First-principles data

Crystal; Space group; Case; Theory; Result
orthorhombic CuLaO3; Pbcm; (010) face, t_film = 12.6 Å; r²SCAN; ionization energy 4.86 eV
tetragonal Ga5Mn2Ti; I4/mmm; -; HSE06; total magnetic moment per atom 0.79 μ_B/atom